Calculated properties

- MnHgSeTe (space group P3m1): SevenNet-0 (machine-learned potential) (remark: not the ground state) E$_{form}$ -0.2 eV atom⁻¹
- ordered Hg$_{0.75}$Zn$_{0.25}$ (space group I4/mmm): PBEsol E$_{form}$ 0.1 eV atom⁻¹
- LiCuO$_{2}$ (space group C2/m), at 2.5 GPa: GW (G₀W₀@LDA) theoretical E$_{gap}$ 1.6 eV
- Li$_{2}$ZrWO$_{6}$ (space group R3), -0.5% (0001) biaxial strain: PBEsol unit-cell parameter a 5.140 angstrom, unit-cell parameter c 13.91 angstrom, calculated density 6.023 g/cm^3, average nearest-neighbor distance 1.945 angstrom, shortest O–neighbor distance in the first coordination shell 1.864 angstrom, distance from O to its farthest first-shell neighbor 2.311 angstrom
- ordered ZnGa$_{0.5}$Al$_{1.5}$O$_{4}$ (space group R$\bar{3}$m): HSEsol theoretical E$_{g}$^dir 5.402 eV
- cubic perovskite BaNbO3 (space group Pm-3m), +3% shear strain between [110] and [001]: MACE-MPA-0 (machine-learned potential) strain-induced change in total energy 2.310 meV per atom, shear stress σ$_{s}$ 1.737 GPa
- Ti$_{6}$TaVC$_{4}$ (space group Cm), at 6 GPa: PBE cell volume per atom 13 Å³ per atom
- Pb$_{3}$S$_{2}$Se (space group Cmmm): PBE (remark: doubtful: the cells may differ in a second way, such as a distortion that only some of them made, so their differences needn't come from the stated change) E − E(Imm2 ordering) 1.070 meV per atom
- Os2NiO6 (space group R-3m): PBE+U unit-cell parameter a 10.37 angstrom, unit-cell parameter c 11.03 angstrom
- ordered Ge$_{0.375}$Si$_{0.625}$ (space group Cm), at 4 GPa: HSE06@PBE theoretical E$_{gap}$ 0.8 eV
- ZrVSb$_{2}$Cl$_{2}$, 2D sheet: LDA theoretical E$_{gap}$ 0.0 eV
- D019 YAl$_{3}$ (space group P6$_{3}$/mmc), -3.6% (0001) biaxial strain, out-of-plane dimension fixed: PBEsol average nearest-neighbor distance 2.786 angstrom, shortest Al–neighbor distance in the first coordination shell 2.726 angstrom, distance from Al to its farthest first-shell neighbor 3.280 angstrom
- Hf2WTi2C5 (space group R3m), +2.25% uniaxial strain along [1-100]: PBE cell volume per atom 11 Å³ per atom
- MgLi$_{2}$ (space group Fd$\bar{3}$m): MEAM (force field) (remark: without LO-TO splitting) maximum zone-center phonon frequency (no LO-TO splitting) 415 cm-1
- WTaS2Te2 (space group Pm): r2SCAN+rVV10 electronic DOS in a window of about ±0.4 eV centered on the Fermi energy 0.357 states/eV per atom
- orthorhombic MgSiN$_{2}$ (space group Pna2$_{1}$), sheared by +6.75% between the [010] and [001] axes: PET-OMat-S (machine-learned potential) strain-induced change in total energy 19.04 meV per atom, shear stress σ$_{s}$ 8.243 GPa
- Sr$_{2}$CuO$_{2}$Br (space group R$\bar{3}$m): PBEsol ε(0) 8
- YInAlN$_{3}$ (space group I4mm): PET-OMAD-S (machine-learned potential) E$_{form}$ -0.8 eV atom⁻¹
- Cu4OS (space group P-43m), +2% uniaxial strain along [111]: r2SCAN+rVV10 strain-induced change in total energy -0.073 meV per atom, σ$_{uniaxial}$ (tensile > 0) -0.137 GPa
- VNb$_{2}$TaSi$_{4}$ (space group Pmm2): PBE cell volume per atom 15 Å³ per atom
- ordered Sc$_{0.5}$Ga$_{0.5}$N (space group R$\bar{3}$m), +1% (10$\bar{1}$0) biaxial strain, out-of-plane dimension fixed: PBE strain-induced change in total energy 2.995 meV per atom, mean in-plane stress (negative in compression) 4.668 GPa
- ordered CsCl$_{0.5}$Br$_{0.5}$ (space group P4mm): PBE effective mass of electrons 0.34 m₀
- Ni$_{2}$Cu$_{5}$ (space group R$\bar{3}$m), +2.4% (0001) biaxial strain: LDA electronic DOS in a window of about ±0.2 eV centered on the Fermi energy 0.544 states/eV per atom, strain-induced change in total energy 13.44 meV per atom, mean in-plane stress (negative in compression) 8.055 GPa
- Ti$_{5}$VC$_{4}$ (space group P$\bar{3}$m1): PBE electronic DOS in a window of about ±0.2 eV centered on the Fermi energy 0.420 states/eV per atom